DFT results

According to r2SCAN+rVV10, with independent particles, Sc2BiTe (scandium bismuth telluride) [Pbcm] has a film's extinction coefficient k at 365 nm of 1.75 and a film's refractive index n at 365 nm of 2.84. According to r²SCAN, the (021) surface of Cu2ZnSnSeS3 [Cm] (remark: may be polar) has a surface energy of 0.49 J/m2. According to r2SCAN, from the Fermi surface, intermetallic Sc2Pd3Ga [P-3m1] has a mean plasma frequency of 4.26 eV. According to r²SCAN, LaPdP [P63/mmc] has a share of the positive part of the expansion at 300 K that modes with a negative Grüneisen parameter cancel, by r2SCAN of 0.00 % and a mean linear thermal expansion at 300 K in the full quasi-harmonic approximation by r2SCAN of 11.1 10⁻⁶/K. According to r²SCAN, Ti5Al2C3 MAX phase has a formation energy of -0.85 eV/atom. At the r2SCAN, quasi-harmonic to first order level, X2-scandium oxyorthosilicate shows a thermal expansion along c at 300 K by r2SCAN of 3.5 10⁻⁶/K. Measurements on it find a linear thermal expansion coefficient of 6.65 10⁻⁶/K (ceramic, 298 to 1723 K). At the r²SCAN level, Sc2Si2O7 (scandium disilicate) [P-1] (remark: with a line 87% as strong at 192 cm⁻¹) shows a strongest Raman line between 120 and 400 cm⁻¹ of 390 cm⁻¹. At the BSE on r2SCAN level, KDy(CO3)2 [C2/c] (element: O, site: O2) shows a depth of the O K edge's first peak under the conduction band by the Bethe-Salpeter equation of 3.4 eV and a linear dichroism of the O K edge of 4.39 Mb. According to r²SCAN, Lu3Al [P63/mmc] (remark: the magnetic order is undecided) has a largest atomic moment of 0.10 μB, a magnetisation of 0.06 T, a size of the spin polarisation at Fermi level of 8 % and a lead of parallel spins over the best other order of 1 meV per magnetic atom. At the r2SCAN+rVV10 level, Zr2ZnSb3 (zirconium zinc antimonide) [P-4m2] shows a shear modulus of 56 GPa and a Young's modulus of 140 GPa. At the r²SCAN level, the SrTe3O8(100) surface [P42/m] (remark: may be polar) shows a surface energy of 0.81 J/m2. At the Meep, on r2SCAN level, intermetallic ThNiAg [P-62m] shows a wire-grid extinction ratio at 193 nm of 14.0 dB and a wire-grid transmittance at 193 nm of 26 %. At the Meep, on r2SCAN level, Co2Si [Pnma] shows a wire-grid extinction ratio at 365 nm of 22.7 dB and a wire-grid transmittance at 365 nm of 65 %. According to r2SCANh, InAl2P3 [Cc] has a static dielectric constant of 10.1. According to Meep, on r2SCAN, Sc3Zn3O (scandium zinc oxide) [Fd-3m] has a wire-grid extinction ratio at 365 nm of 25.0 dB and a wire-grid transmittance at 365 nm of 65 %. According to r2SCAN+rVV10, NdMo6S8 [R-3] (remark: 4f moments left out) has a net magnetic moment of 0.00 μB/atom.